Calculated properties

At the B2GP-PLYP-D3(BJ)//ωB97X-D3(BJ) level, gaseous SiCl(NH3)⁻ (triplet, in loosely held pieces, anion of: amminechlorosilicon) (remark: the singlet is spin-contaminated, so the true gap is probably about twice this) shows a ΔE$_{elec}$(singlet − triplet) of 0.23 eV.

At the HISS level, one added water molecule (whole or as two hydroxyls) in amorphous In-Ga oxide (In:Ga = 2:1) (at a site beside a void where it rests at charge 0 as two hydroxyls, with O bonded to In at 2.12 Å, In at 2.27 Å, In at 2.50 Å, and O bonded to Ga at 1.99 Å, In at 2.12 Å, Fermi level at the conduction band minimum, against water vapour) (remark: a learned potential made the glass; not checked against measurements, and a related check on crystals missed; without dispersion; one site in one model) shows an energy required to form the defect in charge state 0 of -1.25 eV.

At the RPBE ΔSCF on r2SCAN+rVV10 geometries level, a C atom (in C14H16Ru; bonded to H, 2 C and Ru, and to Ru of the surface) of reacted Ru(EtCp)2 (split into C14H16Ru (on Ru) and 2 × H (on Ru)) on bare Ru(0001) (coverage 0.99 per nm²) (remark: its lab check passed, but had no case like this; other products may be lower) shows a BE(C 1s) relative to the Fermi edge with single-line experimental calibration of 284.47 eV.

At the HSE06 + transition-state theory with r2SCAN prefactors level, an O vacancy holding two H in amorphous In-Ga oxide (In:Ga = 1:2) (mean over sites) (remark: a learned potential made the glass; not checked against measurements; a larger cell would probably lower r2SCAN's barrier at some sites) shows a log10 rate constant (s⁻¹) for the lowest-barrier formation of H$_2$ from two metal-bound H, q = 0, T = 100 °C of -10.8, a log10 rate constant (s⁻¹) for the lowest-barrier formation of H$_2$ from two metal-bound H, q = 0, T = 250 °C of -3.6 and a log10 rate constant (s⁻¹) for the lowest-barrier formation of H$_2$ from two metal-bound H, q = 0, T = 400 °C of 0.4.

According to r2SCAN, Si substituting for Ti at the coincidence interface of C54 TiSi2(001) with Ta-terminated WC-type TaN(0001) (substituting on the most compressed Ti site, one antisite atom per 1.38 nm², matched at 7:19 surface cells, rotated by 4.2°, TaN strained by -1.2% and -1.8%, with a the shortest axis and c the longest) (remark: not checked against measurements; an idealized interface, with no sites tried inside the TaN; the host has moments that may be an artifact) has an E$_{seg}$ relative to a substitutional site in bulk TiSi$_2$ (negative if bound) of -0.74 eV.

According to harmonic transition-state theory on r2SCAN+rVV10//rev-vdW-DF2, the reaction Rh(acac)(CO)2* + H* → Rh(CO)2* + Hacac* on Rh(111) precovered with 10.2 H per nm² (1.57 nm² cell, Hacac: acetylacetone (enol), acac: acetylacetonate) (remark: the same calculation in rev-vdW-DF2 missed its lab check on clean surfaces' barriers; the barrier may be too low, as DFT didn't follow the whole path; DFT didn't follow the whole path; the slab's lower magnetic state isn't used; may be too fast, as any rise to the separated fragments isn't counted) has a log10 k$_{fwd}$ (s⁻¹ per site, unit coverages) at 200 °C of -6.7, a log10 k$_{fwd}$ (s⁻¹ per site, unit coverages) at 300 °C of -3.3 and a log10 k$_{fwd}$ (s⁻¹ per site, unit coverages) at 400 °C of -0.8.

At the r2SCAN with HSE06 band edges level, Be$_{\mathrm{Ge}}$ in Ge (germanium) (Δμ$_i$ = 0 for all elements, relative to the elemental phases) (remark: an unsure finite-size correction; not checked against measurements) shows a midgap formation energy of 0.56 eV and a favored charge state for the Fermi level at the gap center of -2 e.

According to PBE0-D3(BJ)//ωB97X-D3(BJ), the gas-phase protolysis Rh(CH2CHCH2)3 + (CH3)2NNH2 → Rh(CH3N(CH3)NH)(CH2CHCH2)2 + CH3CHCH2 (remark: the same calculation in ωB97M-V missed its lab check on activation energies) has an activation enthalpy at 298 K relative to the separated reactants on the singlet surface of 58.9 kJ mol⁻¹.

According to LAK with a full core hole on r2SCAN geometries, an O atom (neighbours Ga at 1.86 Å (which has 5 O), Zn at 1.88 Å (4 O), In at 2.20 Å (5 O); 3.08 Å from the defect) at an O vacancy (charge 0; the missing O was bonded to 3 In; nearest metals In at 1.8 Å, In at 2.0 Å, In at 2.6 Å, Ga at 3.4 Å and Ga at 4.0 Å) in amorphous InGaZnO_x (In/Ga/Zn molar ratio 1/2/1) (broadened by 1 eV, energy scale aligned to the experimental peak of ZnO) (remark: not checked against measurements; a learned potential made the glass; includes a lasting rearrangement of the glass) has an O K-edge XANES peak height (absolute cross section, peak 1 of 4) of 0.81 Mb, an O K-edge XAS peak cross-section (peak 2 of 4) of 0.82 Mb, a σ$_{abs}$ at the 3rd of 4 O K-edge peaks of 0.71 Mb and an O K-edge XAS peak cross-section (peak 4 of 4) of 0.59 Mb.

According to PBEsol, wurtzite AlN with In on 16.7% of the cation sites ((0001) film at +1% biaxial strain, one quasi-random Al40In8N48 cell, single domain) (remark: not checked against measurements) has a piezoelectric coefficient e$_{33}$ of 1.58 C/m², a piezoelectric coefficient e$_{31}$ of -0.56 C/m², a piezoelectric coefficient e$_{15}$ of -0.31 C/m² and an effective e$_{31}$ of a clamped film of -1.07 C/m².

At the rev-vdW-DF2 level, the in-layer Pt interstitial defect in free-standing ML 2H-WSe$_2$ (remark: the same atoms are lower as another defect; not checked against measurements) shows a neutral defect formation energy referenced to fcc Pt of 4.21 eV.

According to PBE0-D3(BJ)//ωB97X-D3(BJ), the gas-phase electron-impact dissociative ionization SnF$_4$(OH$_2$) + e⁻ → H$_2$O⁺ + SnF$_4$ + 2e⁻ (remark: not checked against measurements) has a thermodynamic threshold energy at 0 K of 13.08 eV.